Calculated properties

## Ti(NH) on the mixed nitrogen/titanium-terminated TiN (100) surface
rev-vdW-DF2 results
nearest-neighbour Ti_ads–N_surf distance: 1.91 Å
shortest adsorbate-surface Ti-Ti bond length: 2.81 Å
nearest-neighbour N_ads–Ti_surf distance: 2.07 Å
intramolecular Ti–N bond length of the adsorbed species: 1.80 Å
intramolecular N–H bond length of the adsorbed species: 1.02 Å